First-principles data

interstitial Ru in amorphous TeO<sub>2</sub>, charge q = 0, average of all cells | HSE06 on r²SCAN geometries (remark: not checked against measurements; a learned potential made the glass; a lower path may be missing) | diffusion barrier for 10 Å of travel starting at the global-minimum site: 3.15 eV
interstitial Co in amorphous MgSiO<sub>3</sub>, charge q = 0, average of all cells | PBEsol on r²SCAN geometries (remark: not checked against measurements; a learned potential made the glass) | diffusion barrier for 10 Å of travel starting at the global-minimum site: 1.36 eV